DFT results

reaction Al(C<sub>2</sub>H<sub>5</sub>)<sub>3</sub>* → Al(C<sub>2</sub>H<sub>5</sub>)<sub>2</sub>* + C<sub>2</sub>H<sub>5</sub>* on Al-terminated θ-CuAl<sub>2</sub>(001) precovered with 1.1 hfac per nm², 1.83 nm² cell, hfac: hexafluoroacetylacetonate by rev-vdW-DF2 (remark: the surface itself rearranges) -> r(Al···C) of the scissile bond in the transition structure 3.16 Å, absolute value of the transition-state imaginary frequency, frozen slab 27 cm⁻¹, ZPE correction to E<sub>a</sub>,fwd 0.01 eV